{"formula": "Ccce AuSn4(010) on P42/ncm AuBr(001)", "xc": "r²SCAN+rVV10", "shortest distance across [Å]": 3.32, "interface dipole [eV]": -0.0384}
{"formula": "P6₃/m Nb₃Te₄(101̄0)/F4̄3m InSb(110)", "xc": "r²SCAN+rVV10", "shortest distance across [Å]": 2.84, "interface dipole [eV]": -0.642}
{"formula": "R3̄m Bi₃Se₄(0001)/P4bm Ba₂TiSi₂O₈(100)", "xc": "r²SCAN+rVV10", "shortest distance across [Å]": 2.16, "interface dipole [eV]": 1.58}
{"formula": "I41/amd Sn(110) on C2/c Y2SiO5(20-1), fit 3", "xc": "r²SCAN+rVV10", "shortest distance across [Å]": 2.11, "interface dipole [eV]": 1.28}
{"formula": "Fm3̄m Pd(111)/P3̄m1 La₂O₂Se(0001)", "xc": "r²SCAN+rVV10", "shortest distance across [Å]": 2.12, "interface dipole [eV]": 1.75}
{"formula": "Fm-3m Ag(111) on R-3m RbLaS2(0001)", "xc": "r²SCAN+rVV10", "shortest distance across [Å]": 3.45, "interface dipole [eV]": 2.07}
{"formula": "Fm3̄m Cu(100)/Pm3̄m ScF₃(100)", "xc": "r²SCAN+rVV10", "shortest distance across [Å]": 2.10, "interface dipole [eV]": -0.235}
{"formula": "Fm3̄m Pd(100)/P4/nmm BaZrN₂(001)", "xc": "r²SCAN+rVV10", "shortest distance across [Å]": 2.10, "interface dipole [eV]": 3.57}